According to r2SCAN+rVV10, ZrTaV2Se6 [P-3c1, #165] (remark: the magnetic order is undecided) has a maximum local magnetic moment of 2.14 μ_B, a μ_0M_s of 0.03 T, an absolute spin polarisation at the Fermi level of 61 % and a min(E_non-FM) − E_FM of -49 meV per magnetic atom.
At the DFT-r2SCAN level, ZnMo2O5 [P21/c, #14] shows a ρ of 6.28 g/cm^3, a formation energy with respect to competing phases of 60 meV atom⁻¹, a cohesive energy of 5.32 eV/atom and a Fermi-level density of states of 0.12 per eV per atom.
According to r2SCAN+rVV10, Co2IrBi [Pmmn, #59] has a formation enthalpy of 0.13 eV/atom.
According to DFT-r2SCAN, La12CoNi6 [Im-3, #204] has a total magnetic moment per atom of 0.05 Bohr magnetons per atom.
At the DFT-r2SCAN level, Pt3AgO [P4/nmm, #129] shows a formation enthalpy of 0.08 eV/atom.
At the DFT-r2SCAN level, GeW2O6 [I4/mmm, #139] shows an atomic volume of 17.9 Å³ per atom.
At the DFT-r2SCAN level, the (1 1 0) surface of niobium monoboride (NbB) [I41/amd, #141] shows a surface energy σ of 3.17 J/m2.
According to r2SCAN+rVV10, Ni3TiTe5 [R-3m, #166] has a ρ of 7.18 g/cm^3, a formation energy with respect to competing phases of -16 meV atom⁻¹, a cohesive energy of 4.02 eV/atom and a Fermi-level density of states of 0.38 per eV per atom.